SiH₃Cl on the CO-modified CoSi₂(111) slab (silicon termination, initial CO surface density 3.6 per nm²), in-plane cell area 1.12 nm²
functional: r²SCAN+rVV10//rev-vdW-DF2
remark: the same calculation in rev-vdW-DF2 missed its lab check on clean surfaces
adsorption energy, with more negative values meaning stronger binding: -0.39 eV
adsorption energy relative to that on the clean surface (positive = destabilized): -0.09 eV

CH₃CH₂OH* → CH₃CH₂O* + H* on Rh(111) with 2.5 Me-amd per nm², 1.57 nm² cell, Me-amd: N,N'-dimethylacetamidinate
functional: harmonic transition-state theory on r²SCAN+rVV10//rev-vdW-DF2
remark: the same calculation in rev-vdW-DF2 missed its lab check on clean surfaces' barriers; any barrier to entering the layer is left out; the slab's lower magnetic state isn't used
log10 of the unblocked reaction probability per gas-surface encounter at 300 °C (no blocking by the layer): -0.7

three-coordinated Si bonded to one Ge, one O and one Si near the interface of HfO₂/SiO₂ on Si₀.₅Ge₀.₅(001) biaxially strained to Si, 0.7 Å into the Si0.5Ge0.5 from interface 1, the upper (001) face of Si0.5Ge0.5 against SiO2, total charge 0, reaction: Si-H → H in one of that atom's back bonds
functional: HISS
remark: one path at one site in one model; the end is hardly a minimum; the same calculation in HSE06 missed its lab check
energy of the transition state relative to the final state: 0.06 eV
ΔE = E_final − E_initial: 2.36 eV

Sb on Se's site in free-standing monolayer GaSe
functional: hybrid DFT (HSE06)
remark: not checked against measurements
formation enthalpy of the neutral defect relative to solid Sb and solid Se: 2.38 eV

a-In-Zn-O (cation ratio In:Zn = 2:1), O atom (neighbours In at 2.03 Å (which has 4 O), In at 2.05 Å (4 O), In at 2.17 Å (6 O); 2.59 Å from the defect) at an O vacancy (charge +2; the missing O was bonded to 4 In; nearest metals In at 2.4 Å, In at 2.5 Å, In at 2.5 Å, In at 2.7 Å and Zn at 3.5 Å)
functional: LAK with a full core hole on r²SCAN geometries
remark: such values missed their lab check; a learned potential made the glass
E_onset(with defect) − E_onset(without defect) for the same atom's O K-edge absorption: -0.36 eV
O K-edge XAS centroid shift vs. the same atom in the defect-free structure: -0.15 eV

zinc-blende AlAs [F4̄3m, no. 216], point defect Al_{As}, total magnetic moment 1 μB for q = -1 and 0 μB for q = -2
functional: DD-r²SCAN
remark: such values missed their lab check
spectral width of the emission at T = 0 K (e⁻ capture, initial q = -1): 0.18 eV

a-Ga-Zn-O (cation ratio Ga:Zn = 5:1), O atom (bonded to 3 Ga; 3.07 Å from the defect) at an O vacancy holding one H (charge -1; as H on metal; the missing O was bonded to 3 Ga; nearest metals Ga at 1.5 Å, Ga at 1.5 Å, Ga at 1.8 Å, Ga at 3.3 Å and Ga at 3.5 Å)
functional: DFT (r2SCAN)
remark: such values missed their lab check; a learned potential made the glass; metals trap two of the electrons
C_Q(¹⁷O): 5.75 MHz
quadrupole asymmetry parameter η: 0.12

regular oxygen atom near the interface of amorphous Al₂O₃ on ZnO(112̄0), 5.3 Å into the amorphous Al2O3 from interface 2, total charge +1, reaction: among the atoms of O-H, a step that breaks O-Al, Al-O, Al-O, Al-O and O-H and forms O-H, Al-O, Al-O, Al-O, Al-O and Al-O
functional: hybrid DFT (HSE06)
remark: one path at one site in one model; not checked against measurements
ΔE = E_final − E_initial: 1.24 eV

a free-standing (101) film of 8 cation layers cut from polar orthorhombic (Pca21) Hf0.5Zr0.5O2, polar axis c, Hf and Zr in alternate planes, with 1 × (O replaced by 2 Cl) on each face per 37 Å² cell
functional: r²SCAN+rVV10
remark: not checked against measurements; it may have no barrier to the lower form; only metastable
mean Cl–cation bond length for 1-coordinated Cl at the positive polarization face: 2.37 Å
mean q_Bader of Cl (1 cation neighbors) at the P⁺ face: -0.64 e
average bond length of 2-fold coordinated Cl at the positive polar surface: 2.61 Å
average net atomic charge (Bader) of chlorine with 2 cation neighbors at the polarization's positive face: -0.68 e
average bond length of 2-fold coordinated O at the positive polar surface: 1.96 Å
average net atomic charge (Bader) of oxygen with 2 cation neighbors at the polarization's positive face: -1.19 e

bare GaP(110), recoil ejection of Ga from the surface, kick along the outward normal to the Ga atom, which has 3 Ga-P bonds to the surface and lies 0.60 Å below the highest atom, 1.25 nm² cell at 0 K, one trajectory after a recoil of 7.103 eV
functional: r²SCAN molecular dynamics
peak restoring force on Ga: 2.85 eV/Å
upward displacement of the Ga atom at maximum force: 1.02 Å
off-normal flight angle at the point of Ga escape: 10 deg
kinetic energy of Ga parallel to the surface at the moment of escape: 0.03 eV
instantaneous kinetic energy of the substrate atoms as the Ga breaks clear: 0.58 eV
maximum atomic displacement in the slab as the Ga atom clears the surface: 0.57 Å

gallium vacancy near the interface of Al₂O₃ with the As-terminated (001) surface of In₀.₅Ga₀.₅As, In₀.₅Ga₀.₅As side of interface 1 (upper As-terminated (001) face, against Al₂O₃), 8.3 Å deep, coordinated by 4 As
functional: hybrid DFT (HSE06)
remark: one site in one model; the defect moves or rebonds away from this site; this method missed its lab check
isotropic part of the 69Ga hyperfine tensor at the atom with the largest spin, charge state 0: 1927.4 MHz

diamond-cubic Ge, Va_{Ge}-P_{Ge}, ground-state configuration in each charge state
functional: DFT (r2SCAN)
V_rel (q = -2, E_F = VBM): -20.2 Å3
Ω_rel for q = -2 with E_F at the conduction-band minimum: -35.2 Å3
min. slope of formation energy vs. (001) biaxial tensile strain across orientational variants of the defect, q = -2, E_F = VBM: 98 meV/%
largest (most positive) strain derivative of the formation energy among defect orientations, (001) biaxial tension, charge state -2, Fermi level at the valence band maximum: 158 meV/%
lowest slope of formation energy vs. tensile strain among defect orientations, uniaxial stress along [110], charge -2, Fermi level at the valence band maximum: 18 meV/%
max. dE_f/dε over orientations (uniaxial stress ∥ [110], tensile ε > 0, q = -2, E_F = E_VBM): 137 meV/%

GaAlSb2 [P-4m2], Br on Sb's site, an ordered alloy, with the pure elements as reservoirs
functional: r²SCAN+rVV10 with HSE06 band edges
remark: not checked against measurements
formation energy with the Fermi level at midgap: 0.86 eV
energetically most favorable charge state, Fermi level halfway between VBM and CBM: 2 e

gas-phase protolysis Rh(EtCp)(cod) + HI → Rh(cod)I + EtCpH, EtCpH: 1-ethylcyclopentadiene, cod: 1,5-cyclooctadiene
functional: ωB97X-D3(BJ)
ΔS‡ (298 K, 1 bar, singlet path, vs. separated reactants): -151.6 J/(mol K)
ΔZPE‡ (singlet, relative to separated reactants): 0.2 kJ mol⁻¹

w-AlN, Va_{N}-Y_{Al}, charge +2, spin 1/2, about Cs symmetry, nucleus: Al with 3 N at 1.82 to 1.85 Å, with the most spin, mean of 2 alike
functional: DD-PBE0 on HSE06 geometries
²⁷Al quadrupolar coupling constant: 22.8 MHz
N↑ − N↓ in the atom's Voronoi cell: 0.230 electrons

unmodified ruthenium (0001), ordered monolayer of the alcohol C10H5F17O (R-OH → RO* + ½ H2, R = 1H,1H,2H,2H-perfluorodecyl), surface density 2.65 molecules per nm², 1 in each cell
functional: rev-vdW-DF2
remark: this kind of calculation missed its lab check; such tilts were far too large
chain tilt angle from the surface normal: 50 deg